First-principles data

| formula | space group | theory | mean distance from Sn to its 2 nearest neighbours [Å] |
|---|---|---|---|
| Ta2SnCaO7 | Imma, no. 74 | DFT (PBEsol) | 2.309 |